| Crystal | Case | Functional | Remark | Transition-state energy relative to that on the clean surface, both referenced to the gas phase [eV] |
|---|---|---|---|---|
| Ru(C2H5)Cp(CO)2* → Ru(C2H4)Cp(CO)2* + H* on Ru(101̄5) precovered with 4.1 C₂H₅ per nm² | A = 1.69 nm² | optB88-vdW//rev-vdW-DF2 | the same calculation in rev-vdW-DF2 missed its lab check on clean surfaces' barriers; it binds differently on the clean surface | 1.23 |